formula	space group	case	method	remark	result
HfO2	Pca21	Ta on Hf's site next to Zr on Hf's site	PBE0	some electrons of Ta_Hf–Zr_Hf(-5) may be the host's own; Ta_Hf–Zr_Hf(-5) may not be converged; some electrons of Ta_Hf(-4) may be the host's own	binding energy for Ta$_{\mathrm{Hf}}$′′′′ + Zr$_{\mathrm{Hf}}$′ -> (Ta$_{\mathrm{Hf}}$-Zr$_{\mathrm{Hf}}$)′′′′′ (> 0 is attractive) 0.22 eV
4H-silicon carbide	P6$_3$mc	Mg$_{\mathrm{Si}}$–C$_{\mathrm{i}}$ complex	HSE06	Mg_Si–C_i can rearrange into a lower defect	binding energy for Fermi energy at mid-gap (> 0 is attractive) 2.21 eV; binding energy for Fermi energy at the conduction band edge (> 0 is attractive) 0.00 eV; binding energy for neutral pair from neutral constituents (> 0 is attractive) 3.51 eV
ordered Hf$_{0.5}$Zr$_{0.5}$O$_2$	Pc	W$_{\mathrm{Hf}}$–V$_{\mathrm{O}}$ complex, ordered mixed crystal	HSE06	some electrons of W_Hf–v_O(-4) may be the host's own; some electrons of W_Hf(-6) may be the host's own; W_Hf(-6) may not be converged; the host may rearrange around W_Hf(-6)	binding energy for Fermi energy at the conduction band edge (> 0 is attractive) 0.92 eV
baddeleyite (zirconium dioxide)	-	Cl$_{\mathrm{O}}$–H$_{\mathrm{i}}$ complex	HSE06	-	binding energy for Fermi energy at mid-gap (> 0 is attractive) 0.06 eV; binding energy for Fermi energy at the conduction band edge (> 0 is attractive) 0.26 eV; binding energy for neutral pair from neutral constituents (> 0 is attractive) 2.31 eV
alpha-quartz silica	-	C$_{\mathrm{Si}}$–Li$_{\mathrm{i}}$ complex	PBE0	C_Si–Li_i can rearrange into a lower defect	binding energy for C$_{\mathrm{Si}}^{×}$ + Li$_{\mathrm{i}}^{•}$ -> (C$_{\mathrm{Si}}$-Li$_{\mathrm{i}}$)$^{•}$ (> 0 is attractive) 0.16 eV
monoclinic gallium(III) oxide	-	Li$_{\mathrm{Ga}}$–Li$_{\mathrm{i}}$ complex	HSE06	the host may rearrange around Li_Ga–Li_i(+2)	binding energy for Li$_{\mathrm{Ga}}^{•}$ + Li$_{\mathrm{i}}^{•}$ -> (Li$_{\mathrm{Ga}}$-Li$_{\mathrm{i}}$)$^{••}$ (> 0 is attractive) 0.42 eV
alpha-aluminum oxide	R$\bar{3}$c	C$_{\mathrm{Al}}$–V$_{\mathrm{O}}$ complex	r²SCAN	C_Al–v_O can rearrange into a lower defect	binding energy for C$_{\mathrm{Al}}^{•}$ + V$_{\mathrm{O}}^{×}$ -> (C$_{\mathrm{Al}}$-V$_{\mathrm{O}}$)$^{•}$ (> 0 is attractive) 2.12 eV
rutile germania	P4$_2$/mnm	Si$_{\mathrm{Ge}}$–V$_{\mathrm{Ge}}$ complex	HSE06	the host may rearrange around Si_Ge–v_Ge(0); Si_Ge–v_Ge can rearrange into a lower defect; v_Ge(0) can rearrange into a lower defect; the host may rearrange around v_Ge(0); v_Ge can rearrange into a lower defect	binding energy for neutral pair from neutral constituents (> 0 is attractive) -0.06 eV
wurtzite AlN	P63mc	S on N's site next to interstitial N	HSE06	S_N–N_i(+4) has rearranged away from the named sites; S_N–N_i(+4) may not be converged	binding energy for S$_{\mathrm{N}}^{•}$ + N$_{\mathrm{i}}^{•••}$ -> (S$_{\mathrm{N}}$-N$_{\mathrm{i}}$)$^{••••}$ (> 0 is attractive) -0.58 eV
gallium nitride	-	P$_{\mathrm{N}}$–Be$_{\mathrm{i}}$ complex	r²SCAN	-	binding energy for P$_{\mathrm{N}}^{×}$ + Be$_{\mathrm{i}}^{••}$ -> (P$_{\mathrm{N}}$-Be$_{\mathrm{i}}$)$^{••}$ (> 0 is attractive) 0.06 eV